First-principles data

## Ta4Nb5In intermetallic [No. 123], (101) slab, top layer TaNb, then TaNb and NbIn
r²SCAN results
isotropic surface stress f (tensile positive): 1.6 N/m

## titanium molybdenum nitride TiMoN2 [No. 59], (010) slab, top layer a half-occupied layer of N, then TiMo
r²SCAN results
isotropic surface stress f (tensile positive): 0.4 N/m

## LaPdSn2 intermetallic [No. 63], (001) slab, top layer LaPdSn2, then LaPdSn2
r²SCAN results
isotropic surface stress f (tensile positive): 1.9 N/m

## barium strontium bismuth oxide Ba2Sr2Bi2O [No. 139], (210) slab, top layer Ba2Sr2Bi2O, then Ba2Sr2Bi2O
r2SCAN+rVV10 results
isotropic surface stress f (tensile positive): 0.2 N/m

## barium oxide Ba4O3 [No. 166], (01-12) slab, top layer Ba, then a half-occupied layer of O, Ba and O
r2SCAN+rVV10 results
isotropic surface stress f (tensile positive): 1.0 N/m

## AgBF4 [No. 62], (210) slab, top layer F, then F, F and AgBF
r²SCAN results
isotropic surface stress f (tensile positive): 0.6 N/m

## B1 MgSe, (210) slab, top layer MgSe, then MgSe
r²SCAN results
isotropic surface stress f (tensile positive): 0.6 N/m

## Ru2Zn3Sn2 intermetallic [No. 62], (100) slab, top layer RuZn, then Zn
r²SCAN results
isotropic surface stress f (tensile positive): 2.0 N/m

## AuSbTe [No. 15], (010) slab, top layer AuSb, then Te
r2SCAN+rVV10 results
isotropic surface stress f (tensile positive): 0.2 N/m

## FeSi-type RuSi, (110) slab, top layer Si, then RuSi
r²SCAN results
isotropic surface stress f (tensile positive): 3.2 N/m

## Y5Sb3 [P63/mcm], (0001) surface, ending in half a plane of Y over Y3Sb3
r2SCAN+rVV10 results
isotropic surface stress f (tensile positive): 1.1 N/m

## hafnium zirconium copper silicide HfZrCuSi4 [No. 63], (001) slab, top layer HfZrCuSi4, then HfZrCuSi4
r²SCAN results
isotropic surface stress f (tensile positive): 1.2 N/m

## SbSiSe3 [R-3], (10-14) surface, ending in Se over Se, Sb and Si
r2SCAN+rVV10 results
isotropic surface stress f (tensile positive): 0.4 N/m

## Mg5In6Sn [Immm], (123) surface, ending in Mg5In6Sn over Mg5In6Sn
r²SCAN results
isotropic surface stress f (tensile positive): 1.1 N/m

## potassium thallium bromide KTlBr4 [No. 52], (101) slab, top layer K, then Br
r2SCAN+rVV10 results
isotropic surface stress f (tensile positive): 0.1 N/m

## BaLaCuO2(BO3) [P4bm], (100) surface, ending in half a plane of O over O
r²SCAN results
isotropic surface stress f (tensile positive): 0.5 N/m